First-principles data

C9H11Cu2N15(011) surface (P-1) (terminated by N (out of HN) over H, H, HN, H (out of HN) and C2H, from the bulk band edges) was studied in HSE06, where its ionization potential equals 6.32 eV.
Within HSE06, C2H7GdO8S(010) surface (P-1) (terminated by H (out of HO) over C (out of CH2O), H2O (out of CH2O), H, C, O (out of HO) and H, from the bulk band edges) is found to have an ionization potential of 7.91 eV.
Pb3ZrTi2O9(010) surface (Pmm2) (terminated by ZrO2 over PbO, from the bulk band edges) was studied in HSE06, where its ionization potential equals 5.59 eV.
CuAuF5(010) surface (P-1) (terminated by half a layer of Au over F, from the bulk band edges) was studied in r2SCAN, where its ionization potential equals 7.61 eV.
Ho3CuSiS7(11-20) surface (P6_3) (terminated by Ho over HoS, from the bulk band edges) was studied in r2SCAN (remark: 4f levels left out), where its ionization potential equals 4.60 eV.
Within HSE06, CuHgSCl(010) surface (Pmma) (terminated by CuCl over HgS, from the bulk band edges) is found to have an ionization potential of 6.54 eV.
The (1-10) surface of C12H24Br2FeN24O6 (P-1) (ending in H (out of 3 H) over BrO, 2 H (out of 3 H) and H, from the bulk band edges) was studied in HSE06, where its ionization potential equals 5.87 eV.
Within r2SCAN+rVV10, stannous monofluorophosphate(010) surface (P2_1/c) (terminated by OF over Sn, from the bulk band edges) is found to have an ionization potential of 6.48 eV.